Simulation summary

## Cu (No. 225), V solute–vacancy exchange jump into a neighboring Cu site, jump vector (0, 0.5, 0.5) in fractional coordinates, jump length 2.53 Å
RPBE results
remark: not checked against measurements; sensitive to the k-points; not relaxed in its magnetic state
energy barrier Eb: 0.54 eV

## bond scission of adsorbed CH3NH that gives CH3* and NH* on the Si-terminated (111) surface of CoSi2
r2SCAN+rVV10//rev-vdW-DF2 results
remark: not checked against measurements
ΔEr (each adsorbed species calculated separately): 0.53 eV

## theta-Al2O3, hydrogen interstitial adjacent to the hydrogen interstitial (H_i–H_i), charge 0, Cs symmetry, local vibrational mode: the highest of 5, mainly a stretch of H-H
r2SCAN results
harm. freq.: 4413 cm⁻¹
harmonic frequency with both H atoms of the defect replaced by D: 3122 cm⁻¹

## KPb2 (No. 194), r2SCAN-relaxed structure
LAK results
ballistic conductance per unit area across the (0001) plane: 0.303 ×10¹⁵ S/m²
ballistic conductance per unit area across the (10-10) plane: 0.322 ×10¹⁵ S/m²
ballistic conductance per unit area across the (11-20) plane: 0.342 ×10¹⁵ S/m²
ballistic conductance per unit area across the (10-11) plane: 0.343 ×10¹⁵ S/m²

## Ti substitution for Al at the (101)[010] symmetric tilt GB in CuAl2 (θ phase), one segregated atom for every 0.92 nm² of boundary
RPBE results
remark: not checked against measurements; a lower structure of the clean boundary exists
Rice-Wang change in cleavage work per impurity atom (negative when embrittling), impurity at its minimum-energy site on either cleaved surface: 0.24 eV

## monoclinic Hf0.5Zr0.5O2, space group P21/c, doped with aluminum (6.25% of cation sites) and containing 1.56% compensating oxygen vacancies, coherent with the (111) plane of the polar phase at +1% biaxial strain, in its own most stable orientation, one SQS supercell (Hf15Zr15Al2O63)
HSE06 on r2SCAN+rVV10 geometries results
remark: not checked against measurements; the monoclinic phase is strongly distorted
energy relative to the polar o-phase (Pca2_1) film: 20.1 meV per formula unit

## silicon atom replacing ruthenium at the Σ3 [1-10](112) symmetric tilt grain boundary in RuAl of CsCl type, one segregated atom for every 0.87 nm² of boundary
PBEsol results
remark: not checked against measurements
impurity segregation energy at the most favourable site with respect to a substitutional lattice site in bulk RuAl (negative = exothermic): -0.89 eV

## pristine p(2×2)-reconstructed Si(100) with buckled dimers, Cl atom (bonded to Si of the surface) of reacted Si2Cl6 (split into Cl5Si2 (on Si) and Cl (on Si)), adsorbed at an areal density of 0.85/nm²
r2SCAN on r2SCAN+rVV10 geometries results
remark: other products may be lower
ground-state Bader charge of Cl: -0.76 e
QTAIM charge of Cl in the presence of the core hole, including the hole's charge: -0.04 e
increase in the adsorbate's Bader electron population with the core hole (an overestimate of the charge transfer): 0.15

## RuCl(OH)⁻(g) → Ru(OH)(g) + Cl⁻(g)
ωB97M-V//ωB97X-D3(BJ) results
remark: not checked against measurements
ΔE of dissociation at 0 K: 2.65 eV

## Al3Sc (No. 221), V_Sc–Cl complex
r2SCAN+rVV10 on rescaled r2SCAN geometries results
remark: not checked against measurements
common logarithm of the vacancy content per matrix atom that puts half of the Cl in Cl–vacancy complexes at 100 °C: -35.0
common logarithm of the vacancy content per matrix atom that puts half of the Cl in Cl–vacancy complexes at 400 °C: -19.2
common logarithm of the vacancy content per matrix atom that puts half of the Cl in Cl–vacancy complexes at 800 °C: -11.9

## amorphous HfO2 with 6.7×10¹⁴ OH/cm², (cyclopentadienyl)tris(dimethylamido)hafnium adsorbed on a full inhibitor layer of iodoethane (bound by EtI → C2H5* + I*; 1.7 per nm²), less one molecule per cell,, lateral cell area: 1.19 nm²
transition-state theory on HSE06-D3(BJ)//r2SCAN+rVV10 results
remark: not checked against measurements; one patch of a glass that a learned potential made; with estimated vibrations
Ea(molecular desorption, 250 °C) in the Arrhenius rate law: 1.51 eV
log10 k_des (k_des in s⁻¹) for desorption of the intact molecule at 150 °C: 1.1
log10 k_des (k_des in s⁻¹) for desorption of the intact molecule at 250 °C: 4.6
log10 k_des (k_des in s⁻¹) for desorption of the intact molecule at 350 °C: 6.9

## wurtzite-type Al0.67Sc0.33N doped with calcium on 4.17% of the cation sites and oxygen on 4.17% of the anion sites, relaxed lattice parameters and positions (zero stress), one Al30Sc16Ca2N46O2 SQS, no configurational averaging
LDA results
remark: the same calculation in r2SCAN+rVV10 missed its lab check
thickness coupling coefficient kt²: 32.1 %

## InGaZnO4 in the amorphous state, O atom (bonded to 1 In, 1 Ga and 1 Zn; 3.47 Å from the defect) at an O vacancy holding one H (charge -1; as H on metal; the missing O was bonded to 2 In and 2 Zn; nearest metals In at 2.0 Å, Zn at 2.0 Å, In at 2.5 Å, Zn at 2.8 Å and Ga at 3.6 Å)
r2SCAN results
remark: such values missed their lab check; a learned potential made the glass; it may ionize in a larger cell; metals trap two of the electrons, and in HSE06 such forms are almost never as stable as charge +1
NQCC C_Q for ¹⁷O: 5.13 MHz
asymmetry parameter of the nuclear quadrupole interaction: 0.16

## a-In-Ga-O (cation ratio In:Ga = 1:1), In atom (bonded to 5 O; 3.07 Å from the defect) at interstitial H (charge -1; as a hydroxyl; nearest metals Ga at 2.3 Å, In at 2.5 Å, In at 2.8 Å, In at 3.1 Å and In at 3.4 Å)
r2SCAN results
remark: such values missed their lab check, which had only other elements; a learned potential made the glass; metals trap two of the electrons, and in HSE06 such forms are almost never as stable as charge +1; includes a lasting rearrangement of the glass
C_Q(¹¹⁵In): -325 MHz
asymmetry parameter of the nuclear quadrupole interaction: 0.81

## amorphous In-Zn oxide (In:Zn = 1:3), H atom (neighbours Zn at 1.67 Å (which has 3 O), Zn at 1.71 Å (4 O); nearest O at 2.45 and 2.56 Å) at interstitial H (charge -1; as H on metal; nearest metals Zn at 1.7 Å, Zn at 1.7 Å, Zn at 2.5 Å, Zn at 2.7 Å and Zn at 2.8 Å)
LAK on r2SCAN geometries results
remark: such values missed their lab check, which had only other elements; a learned potential made the glass; usually not the lowest form at this charge
²H quadrupole coupling C_Q (eQV_zz/h): 0.056 MHz
asymmetry parameter of the nuclear quadrupole interaction: 0.45

## BaPdGe3 (No. 107), r2SCAN-relaxed structure
r2SCAN results
ρ₀λ product along a (constant mean free path approximation): 14.3 ×10⁻¹⁶ Ω m²
ρλ along the c axis at constant λ: 22.2 ×10⁻¹⁶ Ω m²
ρ0λ from the directionally averaged conductivity in the constant-mean-free-path approximation: 16.2 ×10⁻¹⁶ Ω m²

## β-Ga2O3 (C2/m), C on O's site, threefold (two tetrahedral Ga neighbors) O site, neutral, C relaxed off the site, 1e20 defects/cm³
r2SCAN + T-matrix and Boltzmann transport results
remark: this method missed its lab check; the longest shear waves are probably too slow
average phonon-defect relaxation rate 1/τ at 1 THz, force-constant change only: 0.21 ns⁻¹

## perovskite-phase LaLuO3, (001) epitaxial film at a biaxial misfit strain of +1%, P21/m phase, pseudocubic axes chosen so that a ≤ b
LDA results
remark: the same calculation in PBEsol on the r2SCAN+rVV10 structure missed its lab check
electronic contribution to the permittivity along a: 4.73
b-axis optical permittivity: 4.51
optical permittivity ε∞ along c: 4.71

## bare C54-TiSi2(001), reaction Si-[C3H9Si]* + Hf(NMe2)4 → Si-Hf(NMe2)3* + [C3H9Si]NMe2* (Hf(NMe2)4 = tetrakis(dimethylamido)hafnium) at a full inhibitor layer of (dimethylamino)trimethylsilane (bound by SiMe3(NMe2) → SiC3H9* + C2H6N*; 1.3 per nm²), 1.57 nm² cell
r2SCAN+rVV10 results
remark: other bonds change too; the slab has a lower form
transition-state Si–N distance (reacting atoms): 2.34 Å
saddle-point distance dTS between the reacting Si atoms: 2.49 Å
transition-state Hf–Si distance (reacting atoms): 2.77 Å
transition-state Hf–N distance (reacting atoms): 2.21 Å

## zinc-blende ZnSe (F-43m), interstitial Co
r2SCAN with HSE06 band edges results
remark: a lower state may be missing; less sure for a partly filled d or f shell; the host's gap may be too narrow
(+2/+1) thermodynamic transition level above the valence band edge: 0.42 eV
(+2/+1) thermodynamic transition level below the conduction band edge: 2.00 eV

## H_O (one H on an O site) in amorphous In-Ga-Zn oxide with In:Ga:Zn = 2:3:1, 24 sampled electron trap sites, EF at the CBM
r2SCAN results
remark: a learned potential made the glass; not checked against measurements
fraction of sites where charge state +1 has the lowest formation energy: 100 %

## amorphous SiBCN with 8% H (modelled as Si28B24N54C8H10), one NH3 molecule, at one cell's lowest site, centred 2.24 Å from the nearest atom of the undisturbed glass, closest contact N to Si 2.05 Å
r2SCAN+rVV10 results
remark: not checked against measurements; the glass is a bond-switching model; for the intact gas, which may also react with the glass
incorporation energy relative to the isolated gas species (negative if bound): -1.41 eV
zero-point energy (ZPE) contribution to the energy of solution: 0.15 eV

## α-AlF3(01-12) at its fivefold site, reaction Al* + 3 F* + 3 NH3(g) → Al vacancy + Al(NH2)3(g) + 3 HF(g) at a top Al atom (originally bonded to 5 F), 1.92 nm² cell
rev-vdW-DF2//r2SCAN+rVV10 results
remark: r2SCAN+rVV10 missed its lab check on which materials etch
total reaction energy per atom removed: 7.71 eV

## gas-phase dissociation MoOCl(NEtMe) → MoO(NEtMe) + Cl
ωB97M-V//ωB97X-D3(BJ) results
remark: not checked against measurements; a ground state's spin is unsure
BDE at 0 K: 4.47 eV

## pre-reaction complex of the gas-phase protolysis ScBr3 + CH3OH → Sc(CH3O)Br2 + HBr, multiplicity: singlet
ωB97M-V//ωB97X-D3(BJ) results
remark: not checked against measurements
H(298 K) − ΣH(free reactants, 298 K): -140.9 kJ/mol

## clean TiN (100) facet, reaction MoCp2H2 → C10H11Mo* + H* (by C-H scission, with the H going to the surface's N; MoCp2H2 = bis(cyclopentadienyl)dihydridomolybdenum), lateral cell area: 1.16 nm²
r2SCAN+rVV10 results
remark: this method missed its lab check on barriers; a higher saddle may lie on the way; crowded by its periodic images
ΔETS (vs. separated reactants): -0.90 eV

## alpha-cristobalite SiO2 (101) surface carrying 4.9 × 10¹⁴ single silanols/cm², band of the bend of OH bonded to Si (mixed with the motion of the slab's own bonds; Si-O stretch of OH bonded to Si; the higher in wavenumber of 2 such; 4 modes per cell) at the reacting site before the step O-H* + Hf(OMe)4 → O-Hf(OMe)3* + MeOH, lateral cell size 1.6 nm²
PBEsol results
remark: such values missed their lab check in r2SCAN+rVV10
intensity-weighted band centre (harmonic): 979 cm⁻¹

## the gas-phase reaction LaCp2(nPr) → LaCp2 + nPr
a collision-limit estimate on PBE0-D3(BJ) results
remark: not checked against measurements
upper limit of log10 k∞ (k∞ in s⁻¹) at 200 °C: -8.4
upper limit of log10 k∞ (k∞ in s⁻¹) at 300 °C: -3.6
upper limit of log10 k∞ (k∞ in s⁻¹) at 400 °C: -0.2

## bare TiC(100) versus amorphous HfO2 with 6.7 OH per nm², initial uptake of MoO2Cl2 after the inhibitor (dimethylamino)trimethylsilane (100 Pa; a full layer wherever it stays), precursor at 10 Pa
transition-state theory on r2SCAN+rVV10 (no better than guessing on published processes) results
remark: this method missed its lab check on sticking probabilities; first steps on ideal surfaces, not a film's selectivity; one patch of a glass that a learned potential made; this approach missed its lab check on selectivity
log10(rate on TiC(100) / rate on HfO2) at 250 °C: 2.0

## gas-phase reaction HfCp(NEt2)3 → HfCp(NEt2)2 + NEt2
PBE0-D3(BJ) results
initial-state Hf-N bond length for the ligand that is lost: 2.058 Å
total bond order to the leaving ligand (Wiberg-Mayer analysis): 0.92
relaxed bond force constant k_relaxed for the bond that dissociates: 278 N/m
Σq_Bader over the atoms of the leaving ligand, reactant state: -0.62 e
De to unrelaxed fragments: 405 kJ/mol

## gas-phase dissociative ionization e⁻ + 1,3-C4F6 → CF2CFCCF2 + F⁺ + 2 e⁻, parent molecule: hexafluoro-1,3-butadiene
PBE0-D3(BJ)//ωB97X-D3(BJ) results
Eth (thermochemical, 0 K): 21.87 eV

## Cl in place of one W atom 5.1 Å below the Si-terminated tetragonal WSi2(112) surface, Cl relaxes off the site
rev-vdW-DF2 results
remark: this method missed its lab check on pure metals
substitution energy of Cl for W (Cl referenced to gas-phase HCl minus ½ H2, W to solid W): 5.82 eV